According to r²SCAN+D4, K2NaAu3Sb2 (R-3m) (remark: doubtful: it includes the strain energy of another functional's geometry) has a mixing energy relative to K3Au3Sb2 and Na3Au3Sb2 in the R-3m structure of 50.66 meV per atom.